r2SCAN run on La3Ir3Ga8 in Immm finished: average Bader charge of La = 1.47 e, average Bader charge of Ir = -1.18 e, average Bader charge of Ga = -0.11 e